TiNiP (space group Pnma, #62), Co incorporated on the Ni sublattice, 1 out of 8
functional: SOGGA11
remark: doubtful: it includes the strain energy of another functional's geometry
ΔE_sub: -0.2 eV

Ti5In2Sb (space group I4/mmm, #139), neutral missing Ti atom (next to 4 Sb and 8 Ti), vs. pure elements, 32 atoms/cell
functional: r²SCAN
energy of formation: 1.7 eV

MoPt2Ag(1 1 0) surface (space group P4/mmm, #123), 7.9 Å thick layer
functional: r²SCAN
D(E) averaged from about 0.2 eV below to about 0.2 eV above EF: 0.674 states/eV per atom

Mg2GeSiN4 (space group Pmn21), (110) surface, 8.4 Å film
functional: PBEsol+D3(BJ)
ionization energy: 4.4 eV

CuCNS (space group P63mc), V substituting for Cu, 1 in 8
functional: PBEsol+DMFT
largest local d moment surviving at long times in the paramagnet: 3.517 μ_B
maximum equal-time d-shell moment: 3.621 μ_B

ScFe4Ga (space group F-43m)
functional: HSE06
D(E) averaged from about 0.4 eV below to about 0.4 eV above EF: 0.372 states/eV per atom
DOS spin polarization near EF: -15.88 %
maximum atom-resolved spin moment: 2.982 μ_B

Y6Cu6InGe2 (space group C2/m, #12)
functional: PET-OMAD-S (machine-learned potential)
Voigt–Reuss–Hill shear modulus: 31.57 GPa
E_Hill: 83.38 GPa
highest Γ-point phonon frequency of the simulation cell: 208.7 cm-1
ΔE_mix vs. Cmmm Y2Cu2Ge and Cmmm Y2Cu2In: 5.295 meV atom⁻¹
ν (Hill average): 0.321
speed of sound (longitudinal, polycrystalline): 4.223 km/s

AgTl2VCl6, (10-10) film, about 12 Å thick (on the ordered crystal's own axes), with F for the outermost Cl
functional: HISS
magnetic moment per atom: 0.2 Bohr magnetons per atom

AgHg2BSe4 (space group I-4, #82), Mg incorporated on the Ag sublattice, 1 out of 4
functional: r²SCAN
remark: doubtful
ΔE_sub: -1.8 eV

Sc3Cu2Zn (space group P-3m1, #164), neutral Zn-on-Cu antisite defect (site 1 of 3), vs. pure elements, 36 atoms/cell
functional: PBEsol
energy of formation: -0.1 eV

Ba2As (space group I4/mmm), P substituting for As, 1 in 10
functional: PET-OMAD-S (machine-learned potential)
ΔE_sub: 0.3 eV

Ta2Mo(1 0 0) surface (space group C2/m, #12), 16.0 Å thick layer
functional: PBEsol
surface energy γ: 3.3 J/m²

VRh2(0 0 1) surface (space group Pnma, #62), 15.3 Å thick layer
functional: HSE06
D(E) averaged from about 0.2 eV below to about 0.2 eV above EF: 0.552 states/eV per atom

digallium pentatelluride(1 0 1) surface (space group I4/m, #87), 20.6 Å thick layer
functional: PBEsol
surface energy γ: 0.3 J/m²

stage-2 LiC12, sheet, 1-layer slab
functional: r2SCAN+D3(BJ)
E_vac − EF: 3.3 eV

ScNi5Ga7 (space group C2, #5), neutral missing Ga atom (next to 7 Ga, 6 Ni and 1 Sc), simulation box of 26 atoms
functional: r²SCAN
average outward displacement of the defect's nearest neighbors: -0.043 Å
largest host-atom relaxation distance: 1.188 Å